| crystal | space group | theory | result |
|---|---|---|---|
| Tc<sub>5</sub>Si<sub>3</sub> | Pbam | DFT-r2SCAN | E<sub>form</sub> -0.3 eV/atom |
| PdFeH<sub>2</sub> | P-4m2 | DFT-r2SCAN | volume 9 Å^3/atom |